Ca1 Ni12 P6 in R-3m; r²SCAN; bare Drude plasma energy: 2.16 eV; position of the lowest plasmon resonance: 19.75 eV; solar-weighted absorptance of an optically thick sample: 47 %; T_lum (film thickness 10 nm): 35 %; hyperbolic bandwidth: 0.00 eV; mean imaginary part of the interband dielectric function from 800 to 2500 nm: 38
Ag2 Ca3 Ge4 in C2/m; r²SCAN; bare Drude plasma energy: 3.14 eV; minimum unscreened ħω_p over polarizations: 2.09 eV; position of the lowest plasmon resonance: 12.91 eV; solar-weighted absorptance of an optically thick sample: 52 %; T_lum (film thickness 10 nm): 33 %; hyperbolic bandwidth: 0.00 eV